vacancy-ordered double perovskite Cl₆Cs₂Sn by r2SCAN => bulk modulus K 12 GPa
Cu3Ag3PbSn3Si6P12 (space group R3m) by r2SCAN => D_calc 4.98 g/cm³, energy above the convex hull of competing phases 50 meV atom⁻¹, cohesive energy 3.77 eV/atom
BrFPb (space group #62) by DD-r²SCANH with spin-orbit coupling => E_g^dir − E_g (DD-r2SCANH) 0.18 eV
ClOTm (space group #166) by r²SCAN+D4 => volume 18.4 Å^3/atom
Cs2ZnTiO4 (space group I-4) by DD-RSH-CAM with spin-orbit coupling => calculated energy band gap 7.39 eV
titanium silver carbide TiAg₂C (space group #139) by r2SCAN => room-temperature resistivity 11.2 μΩ·cm
silver scandium selenide AgScSe₂ (space group #164), (10-11) surface plane by r2SCAN => surface energy 0.40 J/m²
FGe₂In₂O₆ (space group #227) by r²SCAN+rVV10 => reflectance contrast between polarisations at 633 nm 0 points, average interband ε_2 from 800 to 2500 nm 2.2, volume-normalized absorption cross-section of a small spherical particle in water, averaged over λ = 700–1350 nm 13.7 μm² per μm³, volume-normalized absorption cross-section of a small spherical particle in water, averaged over λ = 400–700 nm 2.8 μm² per μm³
CuN₂P (space group #122), temperature: 300 by HSE06 => lattice contribution to the thermal conductivity at room temperature, maximum over all directions (Boltzmann transport, HSE06) 21.28 W/mK, κ_L,avg (300 K, isotopically pure, BTE, HSE06) 18.66 W/mK, relative weight of the four-phonon channel in the scattering of phonons that carry heat, from HSE06-based Boltzmann transport at room temperature 18.6 %, cutoff MFP giving half of the total lattice thermal conductivity at room temperature by the BTE with the HSE06 hybrid functional 496.3 nm, BTE-calculated a-axis lattice thermal conductivity κ_L at room temperature at the HSE06 level 17.26 W/mK, phononic thermal conductivity κ_ph parallel to the crystallographic b axis at room temperature from the BTE at the HSE06 level 17.26 W/mK
BiAsO3 (space group P21/c), (001) surface by r²SCAN+D4 => surface energy 0.28 J/m²
Ag₂NiO₅Te (space group #12) by r²SCAN+U => calculated E_g (direct) 0.93 eV
LiZnSn (space group F-43m) by r2SCAN => smallest principal plasma frequency ħω_p 6.90 eV, plasma frequency anisotropy ω_p,mid/ω_p,max along the principal axes 1, solar absorptance of a flat surface 29 %, luminous transmittance in daylight (10 nm film) 79 %, plasmonic quality factor −ε_1/ε_2 at 633 nm 2.89, 633 nm reflectivity 81 %